Within DFT-HSE06, indium-site magnesium (MgIn) in bixbyite indium oxide in Ia-3, #206 (charge +1, spin 1, on the In site with 6 O at a mean 2.19 Å, about C1 symmetry, nucleus: In with 5 O at 2.09 to 2.20 Å, 3.7 Å from the atom with the most spin) (remark: a lower, rearranged state exists) is found to have a quadrupole coupling eQVzz/h of ¹¹⁵In of -119 MHz, a field-gradient asymmetry η of 0.53, a net spin on the atom (in its Voronoi cell) of -0.004 electrons, a net s spin on the atom (in its PAW sphere) of -0.007 electrons, a net p spin on the atom (in its PAW sphere) of -0.006 electrons and a net d spin on the atom (in its PAW sphere) of 0.005 electrons.